First-principles data

| Compound | Case | Functional | Remark | Result |
|---|---|---|---|---|
| the gas-phase dissociative electron attachment e⁻ + ZrClBr2 → ZrClBr + Br⁻ | - | B2GP-PLYP-D3(BJ)//ωB97X-D3(BJ) | not checked against measurements | thermochemical threshold at 0 K 1.41 eV |
| In2O3 (space group Ia-3) with 4.17% of the O atoms replaced by F (1.9×10²¹ cm⁻³) | periodic dopants in the neutral charge state, lattice vectors of the r2SCAN-relaxed undoped host | r²SCAN | the same calculation in HSE06 missed its lab check | optical effective mass change with SOC relative to the value without SOC (undoped host, rigid bands, equal electron count) 0.0 % |